Simulation summary

| crystal | symmetry | system | method | result |
|---|---|---|---|---|
| HgZn3S3Te(11-20) slab | P3m1 | 6.0 Å film | HSE06 | ionisation energy 6.16 eV |
| MgPt2Si2 | C2/m | (010) surface, 3.4 Å film | EV93 | density of states within about 0.2 eV of the Fermi energy 0.586 states/eV per atom |
| Ta3WMo4Ru4Pt4 | Immm | - | SevenNet-0 (machine-learned potential) | v_t (polycrystal) 1.811 km s⁻¹; elastic-constant Debye temperature T_D 244.0 K |
| Zr3NbAl2C2 | P3m1 | Zr_Nb^× center, 32-atom cell | LDA | density of states within about 0.4 eV of the Fermi energy 0.418 states/eV per atom |